Simulation summary

lead zirconate(010) (Pbam) (2 O termination above O, from the bulk band edges) was studied in DFT (r2SCAN), where its ionization potential (IP) equals 5.46 eV.
stillwellite-type barium borophosphate(10-10) (half a layer of O termination above half a layer of O and BaP, from the bulk band edges) was studied in DFT (r2SCAN), where its ionization potential (IP) equals 7.17 eV.
HgGeSe(010) (Pmn21) (Hg termination above Ge, from the bulk band edges) was studied in hybrid DFT (HSE06), where its ionization potential (IP) equals 4.64 eV.
Within hybrid DFT (HSE06), MgCdZn2Te4(001) (I-42m) (half a layer of Zn termination above 2 Te, from the bulk band edges) is found to have an ionization potential (IP) of 5.69 eV.